Calculated properties

OH-terminated α-cristobalite SiO2(101) with 4.9 single Si-OH groups per nm², band of the Si-O stretch of OH bonded to Si (mixed with the motion of the slab's own bonds; bend of OH bonded to Si; the higher in wavenumber of 2 such; 6 modes per cell) at the reacting site after the step Hf-O-H* + ZrCl4 → Hf-O-ZrCl3* + HCl (earlier: HfCl4 binds at O-H and loses Cl as HCl, then H2O replaces the grafted group's Cl with OH, releasing HCl (three times)), in-plane cell area of 1.6 nm²
functional: r2SCAN+rVV10
remark: such values missed their lab check in r2SCAN+rVV10; the product may have lower forms
harmonic wavenumber (intensity-weighted mean): 971 cm-1
harmonic wavenumber with D in place of H: 947 cm-1